{"formula": "Cu3VSe2Te2", "sg": "Cmm2", "case": "Bi substituting for Te, 1 in 8", "xc": "r2SCAN", "computed largest energy gap near the Fermi level [eV]": 0.526, "computed E_gap (HOMO-LUMO) [eV]": 0.000}
{"formula": "hexagonal MnFeCo6Ni6", "sg": "P-6", "xc": "HSE06", "computed bandgap energy [eV]": 0.0}
{"formula": "rhombohedral Sc3NbO", "sg": "R-3m", "case": "Bi substituting for Nb, 1/7 substitution", "xc": "PET-MAD-S 1.6 (machine-learned potential)", "substitution energy [eV]": -3.2}
{"formula": "trigonal TaW3MoN5", "sg": "P3m1", "case": "O substituting for N (site 1 of 5), 1/20 substitution", "xc": "r2SCAN", "DOS near EF (about ±0.4 eV) [states/eV per atom]": 0.393}